Computed values

Compound  Case  Theory  Remark  Ga 1s BE shift (initial state only) vs. mean Ga BE of the defect-free film [eV]  Ga 1s BE shift (initial state only, same atom, defective minus pristine) [eV]
amorphous InGaZnO4  Ga atom (bonded to 4 O; 2.85 Å from the defect) at interstitial H (charge +1; as a hydroxyl; nearest metals Ga at 2.3 Å, In at 2.7 Å, In at 2.8 Å, Ga at 2.8 Å and In at 3.0 Å)  r2SCAN  not checked against measurements; a learned potential made the glass; without the cell's charged background, about 0.2 eV higher per unit of positive charge; with the core hole its sign may differ  0.26  0.21